Simulation summary

Calculations on a (10-10)-oriented surface of Y3IrNi2Al3 (space group P-62m) (18.1 Å thick film) with r²SCAN yield a mean density of states in a window of roughly ±0.2 eV centred on EF of 0.819 states/eV per atom.
With r²SCAN, we obtain for a (11-20)-oriented surface of RbLi2YCl6 (space group R-3) (6.5 Å thick film) an ionization potential of 7.31 eV.